Relaxed structures from a DFT study of the reaction Cu* + TaCl5(g) → [1 Ta in Cu's place, with 4 Cl adsorbed]* + CuCl(g) at a top Cu atom (originally bonded to 1 O) on bare Cu2O(111)

They can include metastable forms and reference structures, such as a clean host or a free molecule. Learned potentials proposed many of the starting structures, and made any amorphous part.

A slab (Cl4Cu63O32Ta), relaxed in r2SCAN+rVV10 with the first 48 atoms held:
100
Lattice="11.9648 0 0 -5.9824 10.3618 0 0 0 27.5" pbc="T T F"
O 3.5 1.739 6
O 9.482 1.739 6
O 0.509 6.92 6
O 6.491 6.92 6
Cu -1.04 2.603 6.627
Cu 4.942 2.603 6.627
Cu -4.031 7.784 6.627
Cu 1.951 7.784 6.627
Cu 3.378 0.077 6.687
Cu 9.361 0.077 6.687
Cu 2.124 2.662 6.716
Cu 8.107 2.662 6.716
Cu 0.387 5.258 6.687
Cu 6.369 5.258 6.687
Cu -0.867 7.843 6.716
Cu 5.116 7.843 6.716
O 0.505 3.472 7.111
O 6.487 3.472 7.111
O -2.486 8.653 7.111
O 3.496 8.653 7.111
Cu -2.011 4.684 7.224
Cu 3.971 4.684 7.224
Cu -5.002 9.865 7.224
Cu 0.98 9.865 7.224
O -0.15 0.395 8.472
O 5.833 0.395 8.472
O -3.141 5.576 8.472
O 2.841 5.576 8.472
Cu 0.05 3.676 8.914
Cu 6.032 3.676 8.914
Cu -2.941 8.857 8.914
Cu 3.041 8.857 8.914
Cu 1.334 1.229 9.211
Cu 4.325 1.218 9.158
Cu 7.316 1.229 9.211
Cu 10.307 1.218 9.158
Cu -1.658 6.41 9.211
Cu 1.334 6.399 9.158
Cu 4.325 6.41 9.211
Cu 7.316 6.399 9.158
Cu 2.772 3.872 9.252
Cu 8.754 3.872 9.252
Cu -0.219 9.053 9.252
Cu 5.763 9.053 9.252
O 2.842 2.11 9.836
O 8.824 2.11 9.836
O -0.149 7.291 9.836
O 5.833 7.291 9.836
O 5.639 3.899 10.715
O 2.774 8.872 10.742
O -3.267 9.051 10.726
O -0.2 3.866 10.758
Cu -0.181 2.145 11.417
Cu 5.702 2.163 11.366
Cu -1.694 4.726 11.429
Cu 7.173 4.707 11.402
Cu -3.227 7.324 11.387
Cu 1.317 9.814 11.373
Cu 4.218 9.827 11.411
Cu -4.737 9.934 11.421
Cu -1.767 9.913 11.38
Cu 1.279 4.679 11.548
Cu 4.142 4.708 11.496
Cu 2.731 7.168 11.518
Cu 2.76 1.976 11.675
Cu 8.799 2.237 11.678
Cu -0.209 7.18 11.676
Cu 5.861 7.267 11.676
O 5.786 0.381 11.874
O 11.67 0.41 12.028
O 8.721 5.571 11.972
O 2.707 5.515 12.295
O 8.694 2.251 13.513
Cu 4.044 2.659 13.512
Cu 1.59 2.853 13.451
O -0.276 7.177 13.517
O 5.909 7.266 13.521
Cu 2.692 0.634 13.574
Cu 5.806 0.413 13.727
Cu 8.729 0.422 13.716
Cu 6.941 2.89 13.713
Cu 5.697 5.441 13.668
Cu 1.265 8.183 13.677
Cu 4.338 8.201 13.67
Cu -0.101 5.337 13.834
Cu -3.011 5.98 13.791
Cu -4.533 8.272 13.775
Cu -1.743 8.288 13.779
Cu -0.113 0.538 13.853
O 5.4 3.736 14.114
O 2.806 9.027 14.066
O -3.15 9.299 14.274
Cu 9.23 3.666 14.579
O 0.382 3.74 14.691
O -0.112 0.954 15.632
Cl 6.023 0.42 15.791
Cl -2.568 5.397 15.832
Ta 0.619 2.524 16.073
Cl 2.782 2.238 16.716
Cl -0.52 3.306 17.871

A slab (Cl4Cu63O32Ta, net moment 2 μB), relaxed in r2SCAN+rVV10 with the first 48 atoms held:
100
Lattice="11.9648 0 0 -5.9824 10.3618 0 0 0 27.5" pbc="T T F"
O 3.5 1.739 6
O 9.482 1.739 6
O 0.509 6.92 6
O 6.491 6.92 6
Cu -1.04 2.603 6.627
Cu 4.942 2.603 6.627
Cu -4.031 7.784 6.627
Cu 1.951 7.784 6.627
Cu 3.378 0.077 6.687
Cu 9.361 0.077 6.687
Cu 2.124 2.662 6.716
Cu 8.107 2.662 6.716
Cu 0.387 5.258 6.687
Cu 6.369 5.258 6.687
Cu -0.867 7.843 6.716
Cu 5.116 7.843 6.716
O 0.505 3.472 7.111
O 6.487 3.472 7.111
O -2.486 8.653 7.111
O 3.496 8.653 7.111
Cu -2.011 4.684 7.224
Cu 3.971 4.684 7.224
Cu -5.002 9.865 7.224
Cu 0.98 9.865 7.224
O -0.15 0.395 8.472
O 5.833 0.395 8.472
O -3.141 5.576 8.472
O 2.841 5.576 8.472
Cu 0.05 3.676 8.914
Cu 6.032 3.676 8.914
Cu -2.941 8.857 8.914
Cu 3.041 8.857 8.914
Cu 1.334 1.229 9.211
Cu 4.325 1.218 9.158
Cu 7.316 1.229 9.211
Cu 10.307 1.218 9.158
Cu -1.658 6.41 9.211
Cu 1.334 6.399 9.158
Cu 4.325 6.41 9.211
Cu 7.316 6.399 9.158
Cu 2.772 3.872 9.252
Cu 8.754 3.872 9.252
Cu -0.219 9.053 9.252
Cu 5.763 9.053 9.252
O 2.842 2.11 9.836
O 8.824 2.11 9.836
O -0.149 7.291 9.836
O 5.833 7.291 9.836
O 5.633 3.88 10.718
O 2.756 8.871 10.739
O -3.288 9.045 10.722
O -0.194 3.861 10.759
Cu -0.19 2.137 11.412
Cu 5.695 2.142 11.369
Cu -1.691 4.721 11.425
Cu 7.168 4.697 11.397
Cu -3.231 7.321 11.392
Cu 1.3 9.816 11.375
Cu 4.194 9.824 11.419
Cu -4.758 9.925 11.426
Cu -1.786 9.898 11.381
Cu 1.288 4.673 11.548
Cu 4.155 4.723 11.494
Cu 2.713 7.177 11.534
Cu 2.694 1.937 11.668
Cu 8.773 2.219 11.679
Cu -0.219 7.191 11.677
Cu 5.863 7.265 11.673
O 5.763 0.363 11.894
O 11.646 0.402 12.031
O 8.718 5.56 11.962
O 2.716 5.517 12.292
Cu 1.526 2.826 13.443
O 8.654 2.228 13.515
Cu 3.968 2.621 13.515
O -0.283 7.189 13.519
O 5.914 7.235 13.519
Cu 2.619 0.611 13.577
Cu 5.668 5.41 13.641
Cu 5.861 0.401 13.742
Cu 8.719 0.393 13.71
Cu 6.893 2.856 13.724
Cu 1.272 8.181 13.664
Cu 4.34 8.171 13.657
Cu -0.129 5.344 13.824
Cu -2.998 5.97 13.778
Cu -4.533 8.254 13.782
Cu -1.764 8.287 13.771
Cu -0.169 0.552 13.857
O 5.338 3.707 14.061
O 2.818 9 14.09
O -3.163 9.293 14.298
Cu 9.18 3.647 14.573
O 0.344 3.746 14.688
O -0.2 0.978 15.634
Cl 6.151 0.533 15.794
Cl -2.611 5.375 15.826
Ta 0.561 2.533 16.074
Cl 2.721 2.202 16.713
Cl -0.556 3.332 17.879

A slab (Cl4Cu63O32Ta), relaxed in r2SCAN+rVV10 with the first 48 atoms held:
100
Lattice="11.9648 0 0 -5.9824 10.3618 0 0 0 27.5" pbc="T T F"
O 3.5 1.739 6
O 9.482 1.739 6
O 0.509 6.92 6
O 6.491 6.92 6
Cu -1.04 2.603 6.627
Cu 4.942 2.603 6.627
Cu -4.031 7.784 6.627
Cu 1.951 7.784 6.627
Cu 3.378 0.077 6.687
Cu 9.361 0.077 6.687
Cu 2.124 2.662 6.716
Cu 8.107 2.662 6.716
Cu 0.387 5.258 6.687
Cu 6.369 5.258 6.687
Cu -0.867 7.843 6.716
Cu 5.116 7.843 6.716
O 0.505 3.472 7.111
O 6.487 3.472 7.111
O -2.486 8.653 7.111
O 3.496 8.653 7.111
Cu -2.011 4.684 7.224
Cu 3.971 4.684 7.224
Cu -5.002 9.865 7.224
Cu 0.98 9.865 7.224
O -0.15 0.395 8.472
O 5.833 0.395 8.472
O -3.141 5.576 8.472
O 2.841 5.576 8.472
Cu 0.05 3.676 8.914
Cu 6.032 3.676 8.914
Cu -2.941 8.857 8.914
Cu 3.041 8.857 8.914
Cu 1.334 1.229 9.211
Cu 4.325 1.218 9.158
Cu 7.316 1.229 9.211
Cu 10.307 1.218 9.158
Cu -1.658 6.41 9.211
Cu 1.334 6.399 9.158
Cu 4.325 6.41 9.211
Cu 7.316 6.399 9.158
Cu 2.772 3.872 9.252
Cu 8.754 3.872 9.252
Cu -0.219 9.053 9.252
Cu 5.763 9.053 9.252
O 2.842 2.11 9.836
O 8.824 2.11 9.836
O -0.149 7.291 9.836
O 5.833 7.291 9.836
O 5.593 3.932 10.7
O 2.769 8.889 10.743
O -3.231 9.039 10.737
O -0.154 3.908 10.765
Cu 5.674 2.214 11.374
Cu -1.695 4.684 11.435
Cu 7.148 4.702 11.355
Cu -3.214 7.309 11.421
Cu 4.232 9.839 11.381
Cu -4.721 9.926 11.387
Cu -1.735 9.928 11.389
Cu 1.325 9.86 11.37
Cu -0.181 2.193 11.465
Cu 1.342 4.691 11.544
Cu 4.133 4.753 11.536
Cu 2.71 7.21 11.565
Cu 2.769 2.233 11.675
Cu 8.845 2.17 11.67
Cu -0.272 7.247 11.68
Cu 5.88 7.197 11.673
O 5.806 0.448 11.88
O 8.704 5.526 11.943
O 11.693 0.419 11.987
O 2.71 5.567 12.351
Cu 2.749 0.749 13.502
O 8.834 2.213 13.505
Cu 4.038 2.791 13.547
Cu 1.565 2.885 13.514
O 5.943 7.135 13.518
O -0.318 7.358 13.515
Cu 4.391 8.114 13.643
Cu 5.836 0.297 13.724
Cu 8.843 0.375 13.687
Cu 5.828 5.302 13.721
Cu -4.598 8.292 13.698
Cu 1.293 8.257 13.67
Cu -1.75 8.549 13.745
Cu -0.125 0.279 13.828
Cu 7.127 2.892 13.781
Cu -1.478 3.067 13.791
Cu 8.57 5.151 13.772
O 2.893 8.984 14.082
O 5.536 3.602 14.227
O -3.28 9.404 14.178
Cu -1.272 6.148 14.536
O 0.155 3.405 14.708
O -0.016 0.557 15.645
Cl -2.671 5.132 15.808
Cl -0.047 10.306 15.769
Ta 0.542 2.192 16.081
Cl 2.718 2.137 16.755
Cl -0.71 2.853 17.852

A slab (Cl4Cu63O32Ta, net moment 2 μB), relaxed in r2SCAN+rVV10 with the first 48 atoms held:
100
Lattice="11.9648 0 0 -5.9824 10.3618 0 0 0 27.5" pbc="T T F"
O 3.5 1.739 6
O 9.482 1.739 6
O 0.509 6.92 6
O 6.491 6.92 6
Cu -1.04 2.603 6.627
Cu 4.942 2.603 6.627
Cu -4.031 7.784 6.627
Cu 1.951 7.784 6.627
Cu 3.378 0.077 6.687
Cu 9.361 0.077 6.687
Cu 2.124 2.662 6.716
Cu 8.107 2.662 6.716
Cu 0.387 5.258 6.687
Cu 6.369 5.258 6.687
Cu -0.867 7.843 6.716
Cu 5.116 7.843 6.716
O 0.505 3.472 7.111
O 6.487 3.472 7.111
O -2.486 8.653 7.111
O 3.496 8.653 7.111
Cu -2.011 4.684 7.224
Cu 3.971 4.684 7.224
Cu -5.002 9.865 7.224
Cu 0.98 9.865 7.224
O -0.15 0.395 8.472
O 5.833 0.395 8.472
O -3.141 5.576 8.472
O 2.841 5.576 8.472
Cu 0.05 3.676 8.914
Cu 6.032 3.676 8.914
Cu -2.941 8.857 8.914
Cu 3.041 8.857 8.914
Cu 1.334 1.229 9.211
Cu 4.325 1.218 9.158
Cu 7.316 1.229 9.211
Cu 10.307 1.218 9.158
Cu -1.658 6.41 9.211
Cu 1.334 6.399 9.158
Cu 4.325 6.41 9.211
Cu 7.316 6.399 9.158
Cu 2.772 3.872 9.252
Cu 8.754 3.872 9.252
Cu -0.219 9.053 9.252
Cu 5.763 9.053 9.252
O 2.842 2.11 9.836
O 8.824 2.11 9.836
O -0.149 7.291 9.836
O 5.833 7.291 9.836
O 5.596 3.937 10.7
O 2.764 8.883 10.743
O -3.223 9.049 10.739
O -0.163 3.912 10.761
Cu 5.68 2.219 11.378
Cu -1.704 4.694 11.426
Cu 7.147 4.711 11.364
Cu -3.211 7.322 11.426
Cu 4.229 9.831 11.382
Cu -4.719 9.931 11.383
Cu -1.726 9.934 11.395
Cu 1.327 9.862 11.373
Cu -0.191 2.193 11.453
Cu 1.333 4.697 11.534
Cu 4.128 4.744 11.54
Cu 2.698 7.204 11.57
Cu 2.82 2.199 11.678
Cu 8.845 2.19 11.669
Cu 5.856 7.205 11.672
Cu -0.272 7.257 11.679
O 5.816 0.454 11.894
O 8.702 5.543 11.949
O 11.689 0.419 11.978
O 2.703 5.559 12.352
Cu 2.733 0.756 13.527
O 8.837 2.246 13.505
Cu 1.583 2.908 13.483
O 5.899 7.156 13.516
O -0.344 7.368 13.513
Cu 4.049 2.782 13.565
Cu 5.799 0.293 13.738
Cu 8.837 0.409 13.683
Cu 5.806 5.323 13.732
Cu 4.351 8.14 13.653
Cu -4.645 8.31 13.718
Cu 1.262 8.277 13.684
Cu -1.795 8.542 13.745
Cu -0.132 0.305 13.82
Cu 7.131 2.935 13.762
Cu -1.472 3.097 13.774
Cu 8.545 5.182 13.78
O 2.856 9.02 14.082
O 5.536 3.619 14.236
O -3.316 9.408 14.188
Cu -1.289 6.166 14.55
O 0.168 3.451 14.669
O -0.016 0.61 15.632
Cl -2.695 5.156 15.818
Cl -0.132 10.226 15.773
Ta 0.571 2.242 16.043
Cl 2.746 2.175 16.722
Cl -0.654 2.935 17.821

A slab (Cl4Cu63O32Ta), relaxed in r2SCAN+rVV10 with the first 48 atoms held:
100
Lattice="11.9648 0 0 -5.9824 10.3618 0 0 0 27.5" pbc="T T F"
O 3.5 1.739 6
O 9.482 1.739 6
O 0.509 6.92 6
O 6.491 6.92 6
Cu -1.04 2.603 6.627
Cu 4.942 2.603 6.627
Cu -4.031 7.784 6.627
Cu 1.951 7.784 6.627
Cu 3.378 0.077 6.687
Cu 9.361 0.077 6.687
Cu 2.124 2.662 6.716
Cu 8.107 2.662 6.716
Cu 0.387 5.258 6.687
Cu 6.369 5.258 6.687
Cu -0.867 7.843 6.716
Cu 5.116 7.843 6.716
O 0.505 3.472 7.111
O 6.487 3.472 7.111
O -2.486 8.653 7.111
O 3.496 8.653 7.111
Cu -2.011 4.684 7.224
Cu 3.971 4.684 7.224
Cu -5.002 9.865 7.224
Cu 0.98 9.865 7.224
O -0.15 0.395 8.472
O 5.833 0.395 8.472
O -3.141 5.576 8.472
O 2.841 5.576 8.472
Cu 0.05 3.676 8.914
Cu 6.032 3.676 8.914
Cu -2.941 8.857 8.914
Cu 3.041 8.857 8.914
Cu 1.334 1.229 9.211
Cu 4.325 1.218 9.158
Cu 7.316 1.229 9.211
Cu 10.307 1.218 9.158
Cu -1.658 6.41 9.211
Cu 1.334 6.399 9.158
Cu 4.325 6.41 9.211
Cu 7.316 6.399 9.158
Cu 2.772 3.872 9.252
Cu 8.754 3.872 9.252
Cu -0.219 9.053 9.252
Cu 5.763 9.053 9.252
O 2.842 2.11 9.836
O 8.824 2.11 9.836
O -0.149 7.291 9.836
O 5.833 7.291 9.836
O 5.626 3.917 10.711
O 2.796 8.891 10.746
O -3.229 9.045 10.736
O -0.148 3.902 10.757
Cu -0.181 2.186 11.439
Cu 5.699 2.19 11.378
Cu 7.166 4.698 11.403
Cu -3.214 7.316 11.403
Cu 1.332 9.824 11.387
Cu 4.249 9.848 11.397
Cu -4.708 9.937 11.402
Cu -1.737 9.931 11.39
Cu -1.659 4.711 11.459
Cu 4.144 4.718 11.531
Cu 2.745 7.196 11.547
Cu 1.322 4.724 11.552
Cu 2.919 2.065 11.68
Cu 8.81 2.218 11.67
Cu -0.139 7.263 11.679
Cu 5.887 7.279 11.675
O 5.816 0.415 11.887
O 11.707 0.433 12.011
O 8.726 5.547 11.958
O 2.73 5.55 12.344
Cu 1.647 2.894 13.409
O 8.792 2.318 13.505
O -0.17 7.298 13.513
O 5.974 7.291 13.519
Cu 2.808 0.715 13.584
Cu 4.13 2.755 13.555
Cu 5.748 0.508 13.735
Cu 8.819 0.492 13.724
Cu -1.525 3.185 13.729
Cu 5.784 5.472 13.698
Cu 1.388 8.249 13.699
Cu -4.501 8.344 13.73
Cu 4.428 8.257 13.697
Cu 0.009 0.455 13.841
Cu 7.089 3.005 13.756
Cu -2.882 5.576 13.761
Cu -1.642 8.386 13.789
Cu -0.258 5.44 13.883
O 2.915 9.107 14.103
O 5.521 3.776 14.189
O -3.102 9.349 14.213
O 0.2 3.648 14.52
O 0.16 0.782 15.642
Cl -2.26 5.66 15.744
Cl 5.927 0.51 15.8
Ta 0.648 2.466 15.959
Cl 2.777 2.547 16.742
Cl -0.665 3.158 17.66

A slab (Cl4Cu63O32Ta, net moment 2 μB), relaxed in r2SCAN+rVV10 with the first 48 atoms held:
100
Lattice="11.9648 0 0 -5.9824 10.3618 0 0 0 27.5" pbc="T T F"
O 3.5 1.739 6
O 9.482 1.739 6
O 0.509 6.92 6
O 6.491 6.92 6
Cu -1.04 2.603 6.627
Cu 4.942 2.603 6.627
Cu -4.031 7.784 6.627
Cu 1.951 7.784 6.627
Cu 3.378 0.077 6.687
Cu 9.361 0.077 6.687
Cu 2.124 2.662 6.716
Cu 8.107 2.662 6.716
Cu 0.387 5.258 6.687
Cu 6.369 5.258 6.687
Cu -0.867 7.843 6.716
Cu 5.116 7.843 6.716
O 0.505 3.472 7.111
O 6.487 3.472 7.111
O -2.486 8.653 7.111
O 3.496 8.653 7.111
Cu -2.011 4.684 7.224
Cu 3.971 4.684 7.224
Cu -5.002 9.865 7.224
Cu 0.98 9.865 7.224
O -0.15 0.395 8.472
O 5.833 0.395 8.472
O -3.141 5.576 8.472
O 2.841 5.576 8.472
Cu 0.05 3.676 8.914
Cu 6.032 3.676 8.914
Cu -2.941 8.857 8.914
Cu 3.041 8.857 8.914
Cu 1.334 1.229 9.211
Cu 4.325 1.218 9.158
Cu 7.316 1.229 9.211
Cu 10.307 1.218 9.158
Cu -1.658 6.41 9.211
Cu 1.334 6.399 9.158
Cu 4.325 6.41 9.211
Cu 7.316 6.399 9.158
Cu 2.772 3.872 9.252
Cu 8.754 3.872 9.252
Cu -0.219 9.053 9.252
Cu 5.763 9.053 9.252
O 2.842 2.11 9.836
O 8.824 2.11 9.836
O -0.149 7.291 9.836
O 5.833 7.291 9.836
O 5.607 3.912 10.71
O -3.217 9.049 10.737
O -0.13 3.906 10.759
O 2.8 8.891 10.75
Cu -0.174 2.187 11.434
Cu 5.694 2.193 11.399
Cu 7.148 4.691 11.405
Cu -3.215 7.319 11.404
Cu 1.342 9.821 11.41
Cu 4.252 9.846 11.418
Cu -4.704 9.931 11.399
Cu -1.728 9.934 11.398
Cu -1.654 4.701 11.454
Cu 1.334 4.732 11.557
Cu 4.15 4.721 11.571
Cu 2.726 7.226 11.609
Cu 2.94 2.076 11.676
Cu 8.81 2.193 11.671
Cu -0.147 7.277 11.676
Cu 5.892 7.273 11.672
O 5.827 0.416 11.9
O 8.721 5.537 11.925
O -0.248 0.433 12.01
O 2.733 5.568 12.367
Cu 1.629 2.885 13.393
O 8.793 2.276 13.509
O -0.176 7.31 13.51
O 5.975 7.252 13.516
Cu 2.803 0.724 13.577
Cu 4.109 2.765 13.576
Cu 5.768 0.407 13.749
Cu 8.822 0.441 13.695
Cu 7.086 2.968 13.739
Cu -1.531 3.167 13.694
Cu 5.794 5.426 13.682
Cu -2.909 5.572 13.731
Cu 1.404 8.247 13.652
Cu 4.422 8.217 13.666
Cu -4.509 8.331 13.714
Cu 0.028 0.469 13.837
Cu -1.652 8.41 13.783
Cu -0.315 5.452 13.886
O 2.927 9.067 14.145
O 5.526 3.737 14.212
O -3.125 9.358 14.204
O 0.185 3.654 14.501
O 0.157 0.8 15.64
Cl -2.269 5.69 15.709
Cl 5.904 0.274 15.812
Ta 0.63 2.489 15.952
Cl 2.764 2.591 16.723
Cl -0.687 3.183 17.649

A slab (Cl4Cu63O32Ta), relaxed in r2SCAN+rVV10 with the first 48 atoms held:
100
Lattice="11.9648 0 0 -5.9824 10.3618 0 0 0 27.5" pbc="T T F"
O 3.5 1.739 6
O 9.482 1.739 6
O 0.509 6.92 6
O 6.491 6.92 6
Cu -1.04 2.603 6.627
Cu 4.942 2.603 6.627
Cu -4.031 7.784 6.627
Cu 1.951 7.784 6.627
Cu 3.378 0.077 6.687
Cu 9.361 0.077 6.687
Cu 2.124 2.662 6.716
Cu 8.107 2.662 6.716
Cu 0.387 5.258 6.687
Cu 6.369 5.258 6.687
Cu -0.867 7.843 6.716
Cu 5.116 7.843 6.716
O 0.505 3.472 7.111
O 6.487 3.472 7.111
O -2.486 8.653 7.111
O 3.496 8.653 7.111
Cu -2.011 4.684 7.224
Cu 3.971 4.684 7.224
Cu -5.002 9.865 7.224
Cu 0.98 9.865 7.224
O -0.15 0.395 8.472
O 5.833 0.395 8.472
O -3.141 5.576 8.472
O 2.841 5.576 8.472
Cu 0.05 3.676 8.914
Cu 6.032 3.676 8.914
Cu -2.941 8.857 8.914
Cu 3.041 8.857 8.914
Cu 1.334 1.229 9.211
Cu 4.325 1.218 9.158
Cu 7.316 1.229 9.211
Cu 10.307 1.218 9.158
Cu -1.658 6.41 9.211
Cu 1.334 6.399 9.158
Cu 4.325 6.41 9.211
Cu 7.316 6.399 9.158
Cu 2.772 3.872 9.252
Cu 8.754 3.872 9.252
Cu -0.219 9.053 9.252
Cu 5.763 9.053 9.252
O 2.842 2.11 9.836
O 8.824 2.11 9.836
O -0.149 7.291 9.836
O 5.833 7.291 9.836
O -0.182 3.904 10.711
O 5.622 3.917 10.713
O 2.737 8.911 10.74
O -3.244 9.054 10.727
Cu -0.214 2.17 11.412
Cu 5.681 2.185 11.386
Cu -1.7 4.699 11.431
Cu 7.156 4.71 11.4
Cu -3.227 7.34 11.45
Cu 1.282 9.846 11.419
Cu 4.203 9.823 11.447
Cu -4.728 9.918 11.427
Cu -1.74 9.912 11.41
Cu 1.272 4.737 11.565
Cu 4.167 4.753 11.553
Cu 2.775 7.226 11.574
Cu 8.875 2.11 11.668
Cu 2.789 2.239 11.669
Cu 5.736 7.227 11.663
Cu -0.247 7.353 11.676
O 5.77 0.438 11.995
O 11.683 0.399 12.029
O 8.709 5.553 11.982
O 2.707 5.551 12.318
Cu 7.122 2.952 13.288
Cu -0.355 5.386 13.433
O 8.88 2.232 13.5
O 2.74 2.425 13.498
Cu -1.432 3.249 13.54
O 5.74 7.204 13.501
O -0.327 7.278 13.527
Cu 1.008 3.34 13.554
Cu 8.77 0.41 13.749
Cu 2.71 0.586 13.716
Cu 4.449 3.083 13.742
Cu -4.704 8.225 13.696
Cu 4.164 8.157 13.662
Cu -1.848 8.284 13.722
Cu 1.219 8.251 13.742
Cu 5.789 0.595 13.846
Cu -0.107 1.037 13.761
Cu 8.856 5.251 13.799
Cu 5.86 5.397 13.812
O -3.302 9.22 14.211
O 2.733 9.056 14.269
O 5.969 3.745 14.674
Cl -0.014 2.36 15.442
Cl 8.588 4.927 15.905
Cl 5.613 0.968 15.967
Ta 6.955 3.031 16.233
Cl 8.733 1.708 16.899
O 6.214 3.651 17.634
